Computed values

antimony(III) sulfide (Sb2S3) in C2/m (+1.5% equibiaxial strain in (001)) was studied in r²SCAN+D3(BJ), where its strain energy per atom equals 2.370 meV/atom and its avg. in-plane stress (+ = tension) equals 0.959 GPa.

Within DFT-PBEsol, MgCdTe2 in Cm is found to have a formation energy from the elements of -0.60 eV atom⁻¹.

Within SevenNet-0 (machine-learned potential), cubic perovskite barium titanium oxide (-4.5% equibiaxial strain in (110)) is found to have a strain energy per atom of 61.09 meV/atom and an avg. in-plane stress (+ = tension) of -17.83 GPa.

Within DFT-PBEsol, B2 TiZn is found to have a K0 of 126 GPa.